Computed values

DFT (PBE) gives the (11-20) surface of Pb3Si5 [R3m] (10.7 Å film) a mean distance to the nearest neighbour of 2.527 Å, a distance between the film's outermost nuclei of 9.715 Å and a shortest distance between two atoms of 2.283 Å.
DFT (PBE) gives the (111) face of α-Al (9.3 Å film) a mean distance to the nearest neighbour of 2.847 Å, a distance between the film's outermost nuclei of 7.004 Å and a shortest distance between two atoms of 2.842 Å.
DFT (PBEsol) predicts that the (100) face of AgInSe₂ [P4/nmm, no. 129] (7.8 Å film) has a mean distance to the nearest neighbour of 2.607 Å, a distance between the film's outermost nuclei of 6.530 Å and a shortest distance between two atoms of 2.502 Å.
DFT (PBE) gives the (001) face of villiaumite (NaF) (4.7 Å film) a mean distance to the nearest neighbour of 2.336 Å, a distance between the film's outermost nuclei of 2.367 Å and a shortest distance between two atoms of 2.336 Å.
DFT (PBE) gives the (110) face of hafnon (HfSiO₄) (9.4 Å film) a mean distance to the nearest neighbour of 1.726 Å, a distance between the film's outermost nuclei of 8.911 Å and a shortest distance between two atoms of 1.631 Å.
DFT (PBEsol) predicts that the (110) face of NaC [I4₁/acd, no. 142] (7.1 Å film) has a mean distance to the nearest neighbour of 1.889 Å, a distance between the film's outermost nuclei of 5.696 Å and a shortest distance between two atoms of 1.261 Å.
rev-vdW-DF2 gives a two-dimensional crystal of Sc₄SeTe₅ [Cm, no. 8] (1 layer) a mean distance to the nearest neighbour of 2.800 Å, a height between the outermost atoms of 7.268 Å, a lattice constant a of 3.855 Å and a lattice constant b of 14.75 Å.
DFT (PBE) gives the (100) face of MgNi₂AgGe₂ [Pmn2₁, no. 31] (6.1 Å film) a mean distance to the nearest neighbour of 2.431 Å, a distance between the film's outermost nuclei of 4.703 Å and a shortest distance between two atoms of 2.270 Å.
DFT (PBEsol) gives the (11-20) surface of InAl4P5 [R3m] (3.9 Å film) a mean distance to the nearest neighbour of 2.317 Å, a distance between the film's outermost nuclei of 2.715 Å and a shortest distance between two atoms of 2.292 Å.
DFT (PBEsol) gives the (001) face of rock-salt InP [Fm3̄m, no. 225] (8.2 Å film) a mean distance to the nearest neighbour of 2.691 Å, a distance between the film's outermost nuclei of 5.568 Å and a shortest distance between two atoms of 2.651 Å.
DFT (PBE) predicts that the (010) face of BaS₂ [C2/c, no. 15] (4.8 Å film) has a mean distance to the nearest neighbour of 2.433 Å, a distance between the film's outermost nuclei of 2.987 Å and a shortest distance between two atoms of 2.115 Å.
PBE+D3(BJ) predicts that a sheet of BiSbSeTe2 [R3m] (2 layers) has a mean distance to the nearest neighbour of 2.975 Å, a height between the outermost atoms of 17.17 Å and a mean spacing of the layers of 9.840 Å.